| Crystal | Symmetry | Theory | Remark | net spin moment [μ_B/atom] |
|---|---|---|---|---|
| EuH2B2O3 | No. 150 | DFT (r2SCAN) | - | 0.88 |
| elpasolite Cs2NaBiF6 | - | HSEsol | - | 0.00 |
| TbMnSi (terbium manganese silicide) | No. 129 | DFT (r2SCAN) | 4f moments left out | 0.00 |
| cesium sulfide (Cs2S) | No. 225 | DFT (r2SCAN) | - | 0.00 |
| RhPd | P-3m1 | DFT (r2SCAN) | - | 0.87 |
| Cr5F12 (chromium fluoride) | No. 2 | r²SCAN+U | - | 0.24 |
| ordered SrHf0.5Zr0.5O3 | No. 225 | DFT (r2SCAN) | - | 0.00 |
| Sr3N2Te | No. 123 | DFT (r2SCAN) | - | 0.00 |
| P2Te2O9 | No. 9 | DFT (r2SCAN) | - | 0.00 |
| MnCo3N (manganese cobalt nitride) | No. 221 | DFT (r2SCAN) | - | 1.69 |
| Ba2Pa2O7 (barium protactinium oxide) | No. 166 | DFT (r2SCAN) | - | 0.00 |
| NaMnInS3 (sodium manganese indium sulfide) | No. 186 | DFT (r2SCAN) | - | 0.00 |
| Fe3Si2O8 | No. 12 | r²SCAN+U | - | 0.00 |
| Sr2CoSbO6 | No. 12 | DFT (PBE) | - | 0.00 |
| Mg5As3H | No. 215 | r²SCAN+rVV10 | - | 0.00 |
| ZrIrZnAl intermetallic | No. 216 | r²SCANh | - | 0.00 |
| Sr2Ir2Zn | Immm | DFT (r2SCAN) | - | 0.00 |
| W6Co6Be intermetallic | No. 166 | DFT (r2SCAN) | - | 0.00 |
| Eu3SnO | Pm-3m | r²SCAN+rVV10 | - | 4.20 |
| monoclinic potassium chlorate | - | HSE06+D3 | - | 0.00 |
| Ta3WSiTe4 | No. 12 | r²SCAN+rVV10 | - | 0.00 |
| elpasolite Rb2NaNiF6 | - | r²SCAN+U | - | 0.30 |
| MgFeCrO4 (magnesium iron chromium oxide) | No. 91 | DFT (r2SCAN) | - | 0.29 |
| Na2Ag2SiS4 | No. 70 | r²SCAN+rVV10 | - | 0.00 |
| K2CoO2 | P21/c | DFT (r2SCAN) | - | 0.00 |
| RbLiO (rubidium lithium oxide) | No. 62 | DFT (r2SCAN) | - | 0.00 |
| CsVO3 | Pm-3m | r²SCAN+rVV10 | - | 0.00 |
| titanium monohydride (TiH) | No. 166 | DFT (r2SCAN) | the magnetic order is undecided | 0.14 |
| NaLiO6 | I-42d | DFT (r2SCAN) | the magnetic order is undecided | 0.00 |
| CaVO3 (calcium vanadium oxide) | No. 2 | r²SCAN+U | - | 0.00 |
| CsRhPd4As3 | Cmcm | DFT (r2SCAN) | - | 0.00 |
| WOsSn intermetallic | No. 216 | DFT (r2SCAN) | - | 0.00 |